DFT-HSE06 gives interstitial He (He_{i}) diffusion in silicon (q = 0) a three-dimensional diffusion barrier of 0.73 eV.
DFT-HSE06 predicts that the C-vacancy pair (C_{Si}–V_{O}) in alpha-quartz silica in #154 (remark: some electrons of C_Si–v_O(-3) may be the host's own; C_Si–v_O(-3) may not be converged; shallow levels aren't counted) has a minimum stable charge of -3 e.
r2SCAN+rVV10 with HSE06 band edges gives a Se monovacancy in magnesium mercury selenide (MgHg4Se5) in #119 (Wyckoff 2c, x = 0, y = 0.5, z = 0.25, in the chemical potential limit that most favors the defect) a defect formation energy ΔHD,q (q = +2, EF = EV) of -0.18 eV, a defect formation energy ΔHD,q (q = +1, EF = EV) of 0.23 eV and a defect formation energy ΔHD,q (q = 0, EF = EV) of 0.65 eV.
r2SCAN with HSE06 band edges gives an interstitial Mn atom in cubic yttrium oxide in #206 a PL FWHM (300 K, electron capture, initial charge +3) of 0.84 eV.
DFT-HSE06 gives the Ge7Si25(001) surface in #1 (outermost layer Ge3Si, subsurface GeSi3, from the bulk band edges) an electron affinity (EA) of 4.04 eV.
r2SCAN with HSE06 band edges predicts that substitutional La on the Y site in Y6SeO12 in #148 (chemical potential limit: equilibrium with host decomposition phases) (remark: further charges may be stable) has a formation energy (EF = Eg/2) of 0.84 eV.
DFT-r2SCAN gives the intermetallic SrZn2Sn2(11-2) surface in #11 (outermost layer ZnSn, subsurface Zn) an E_surf of 0.60 J/m2.
DFT-r2SCAN gives the intermetallic Fe4Ga(110) surface in #87 (outermost layer a half-occupied layer of Ga, subsurface Fe) a local magnetic moment of the topmost Fe atoms of 3.03 Bohr magnetons.
PBE0 predicts that the Y-O pair (Y_{La}–O_{i}) in hexagonal lanthanum oxide has an ε(2+/0) − Ev of 1.47 eV and an ε(0/2−) − Ev of 2.69 eV.
DFT-r2SCAN predicts that Ti3TaO8 in P2 has a cohesive energy including spin-orbit coupling of 6.92 eV per atom.
r2SCAN with HSE06 band edges gives substitutional Si on the As site in zircon-type holmium arsenate (remark: further charges may be stable) a PL FWHM (300 K, electron capture, initial charge 0) of 0.73 eV.
DFT-r2SCAN gives a random solid solution of Ga0.9In0.1TaO4 in #13 an E_f of -2.68 eV per atom.